First-principles data

Calculations on SnF4 adsorbed on α-cristobalite SiO2(101) with 4.9 single silanols per nm² (coverage 0.61 per nm², intact) with r2SCAN+rVV10 yield a min. d(Sn–O), adsorbate Sn to surface O of 2.23 Å, a length of the shortest O-H···F H-bond, measured from the surface H atom to the acceptor of 1.70 Å and a largest adsorption-induced change in Sn-F bond length of 0.055 Å.